[the mean of r2SCAN and BEEF-vdW] O₂ on adsorbate-free Os(0001): O₂ dissociation barrier = 0.00 eV, O₂ dissociative adsorption energy E_ads = -4.89 eV, work function before O₂ adsorption = 5.47 eV
[PET-MAD (a learned potential)] O2 on Au(111), with oxygen at 1/4 ML: O₂ dissociation barrier = 0.90 eV, O₂ dissociative adsorption energy E_ads = -0.251 eV
[HSE06 (VASP)] O2 on a monolayer of Rh on Ir(111), with oxygen at 3/8 ML, away from the pair: O₂ dissociation barrier = 0.00 eV, O₂ dissociative adsorption energy E_ads = -2.31 eV, work function before O₂ adsorption = 6.37 eV
[PET-MAD (a learned potential)] O2 on a monolayer of Cu on Pd(111), bare: O₂ dissociation barrier = 0.00 eV, O₂ dissociative adsorption energy E_ads = -5.57 eV
[PET-MAD (a learned potential)] O₂ on an Os monolayer on Ir(111) with 3/4 ML of preadsorbed O: O₂ dissociation barrier = 0.00 eV, O₂ dissociative adsorption energy E_ads = -4.89 eV
[PET-MAD (a learned potential)] O₂ on Pd(111) at an oxygen coverage of 3/4 ML: O₂ dissociation barrier = 1.4 eV, O₂ dissociative adsorption energy E_ads = 0.151 eV
[BEEF-vdW (Quantum ESPRESSO)] O₂ on clean Co(0001) under +2% strain: O₂ dissociation barrier = 0.00 eV, O₂ dissociative adsorption energy E_ads = -4.86 eV, work function before O₂ adsorption = 5.01 eV
[PET-MAD (a learned potential)] O2 on a monolayer of Zn on Os(0001), with oxygen at 1/2 ML: O₂ dissociation barrier = 0.00 eV, O₂ dissociative adsorption energy E_ads = -7.18 eV
[the mean of r2SCAN and BEEF-vdW] O₂ on Ir(111) at an oxygen coverage of 1/2 ML: O₂ dissociation barrier = 0.48 eV, O₂ dissociative adsorption energy E_ads = -1.17 eV
[the mean of r2SCAN and BEEF-vdW] O2 on Mo(110), with oxygen at 1/4 ML: O₂ dissociation barrier = 0.00 eV, O₂ dissociative adsorption energy E_ads = -7.53 eV, work function before O₂ adsorption = 4.76 eV
[PET-MAD (a learned potential)] O₂ on an adsorbate-free zinc monolayer supported on chromium (110) at a strain of -4.5%: O₂ dissociation barrier = 0.00 eV, O₂ dissociative adsorption energy E_ads = -5.71 eV
[PET-MAD (a learned potential)] O₂ on a Re monolayer on Ir(111) under -3.7% strain with 3/4 ML of preadsorbed O: O₂ dissociation barrier = 0.00 eV, O₂ dissociative adsorption energy E_ads = -6.76 eV
[BEEF-vdW (Quantum ESPRESSO)] O₂ on an adsorbate-free gold monolayer supported on niobium (110) at a strain of +8%: O₂ dissociation barrier = 0.40 eV, O₂ dissociative adsorption energy E_ads = -2.86 eV, work function before O₂ adsorption = 4.55 eV
[the mean of r2SCAN and BEEF-vdW] O₂ on O-covered Nb(110) (θO = 1/4 ML) at a strain of -2%: O₂ dissociation barrier = 0.00 eV, O₂ dissociative adsorption energy E_ads = -9.50 eV, work function before O₂ adsorption = 4.66 eV
[PET-MAD (a learned potential, free layers: 2, layers: 4)] O2 on Rh(111), bare: O₂ dissociation barrier = 0.00 eV, O₂ dissociative adsorption energy E_ads = -5.71 eV
[the mean of r2SCAN and BEEF-vdW] O₂ on Ta(110) at an oxygen coverage of 1/2 ML: O₂ dissociation barrier = 0.00 eV, O₂ dissociative adsorption energy E_ads = -8.49 eV, work function before O₂ adsorption = 4.95 eV